First-principles data

Formula; Symmetry; System; Theory; Remark; net magnetization [μB per atom]
Co4RuNi; P-6m2; -; PBEsol+SOC; -; 1.08
Ca3MnNiO6; R-3c, #167; -; mTASK; not the ground state; 0.45
OPU; P4/nmm, #129; -; r²SCAN; -; 0.86
InMnRh2; P4/mmm, #123; biaxially strained by +2% in the (001) plane, cell otherwise fixed; r²SCAN; -; 1.18
AlCr2O6Y; R3, #146; ordered R3 structure with 50% unlike-atom pairs; TM; not the ground state; 0.60
TiCo6Si5; Cmmm; -; HSE06; -; 0.50
Fe15Pd; Pm-3m, #221; -; r²SCAN; -; 2.56
Mn3AsCl2Br; Pm; -1% biaxial strain in the (010) plane; GGA-PBEsol; -; 2.06
Ge3Pt4V; I4/mmm, #139; same cell size and shape as VRu4Ge3; GGA-PBEsol; -; 0.22
Al3PtTi2; P63/mmc, #194; under biaxial strain of +2% in the (0001) plane; r²SCAN; doubtful; 0.47
Fe3Co4Ge2; P-3m1; -; r²SCAN; -; 1.53
Ba2CoO2S2Zn; P3m1, #156; -; HSE06; -; 0.38
rutile VO2; P42/mnm; spins up-up-down-down; LDA (VWN); -; 0.00
FeO3Tl; R-3, #148; +0.75% shear deformation between [1-100] and [11-20]; GGA-PBEsol; -; 0.00
CoCu5Pt6; Immm, #71; -; GGA-PBEsol; -; 0.27
CrN2Zr; C2/m, #12; moments aligned ↑↑↓; WC; -; 0.21
BaFeLa2O6; R-3, #148; -; LDA; -; 0.20
TiMnPd6; P4/mmm; at 10 GPa; PBEsol+SOC; -; 0.52
FePb4; P4/mcc, #124; same cell size and shape as FeSn4; r²SCAN; -; 0.42
GaGdPd; P-62m, #189; -; PBEsol+SOC; -; 2.36
AlCoF6; R-3, #148; -; r²SCAN; -; 0.50
Ta4Fe3; P6/mmm; -; GGA-PBEsol; -; 0.56
Mn7Pd3; C2/m, #12; -; HSE03; -; 2.91
Co4MnTe6; R-3, #148; -; r²SCAN; not the ground state; 0.67